DFT results

## alpha-quartz silicon(IV) oxide, V_Si, charge -3, spin 1/2, about C1 symmetry, nucleus: O with 2 Si at 1.58 to 1.82 Å, part of the defect, 2.97 Å from the atom with the most spin
r2SCAN on HSE06 geometries results
remark: HSE06, which gave the structure, may spread the hole too far; in a test radical the isotropic part was over 25% off the all-electron value
isotropic ¹⁷O hyperfine coupling a: 0.84 MHz
axial ¹⁷O hyperfine coupling b (A∥ = a + 2b): -0.20 MHz

## monoclinic hafnium(IV) oxide (P2_1/c, #14), Co_i, charge +3, spin 1, about Ci symmetry, nucleus: O with 4 Hf at 2.15 to 2.27 Å, 2.58 Å from the atom with the most spin, mean of 2 alike
PBEsol on HSE06 geometries results
remark: another electronic state than HSE06's
isotropic ¹⁷O hyperfine coupling a: -8.50 MHz
axial ¹⁷O hyperfine coupling b (A∥ = a + 2b): -5.12 MHz
net spin on the atom (in its Voronoi cell): 0.060 electrons

## corundum (aluminum(III) oxide), nearest-neighbor Si_Al–H_i pair, charge +1, spin 1/2, about C1 symmetry, nucleus: O with 1 Si at 1.84 Å, 3 Al at 1.91 to 2.01 Å and 1 H at 2.06 Å, 2.06 Å from the atom with the most spin
HSE06 results
remark: this charge is never the stable one
isotropic ¹⁷O hyperfine coupling a: -42.6 MHz
axial ¹⁷O hyperfine coupling b (A∥ = a + 2b): -7.76 MHz
net spin on the atom (in its Voronoi cell): 0.043 electrons
net s spin on the atom (in its PAW sphere): 0.005 electrons
net p spin on the atom (in its PAW sphere): 0.034 electrons

## indium gallium zinc oxide (P2/m, #10), nearest-neighbor Al_Ga–V_Ga pair, Ga and Zn ordered in rows, charge -2, spin 1/2, about Cs symmetry, nucleus: O with 1 Al at 1.81 Å and 2 Zn at 1.90 Å, 2.57 Å from the atom with the most spin
PBEsol on HSE06 geometries results
isotropic ¹⁷O hyperfine coupling a: -20.9 MHz
axial ¹⁷O hyperfine coupling b (A∥ = a + 2b): -33.6 MHz
quadrupole coupling eQVzz/h of ¹⁷O: 2.99 MHz
net spin on the atom (in its Voronoi cell): 0.219 electrons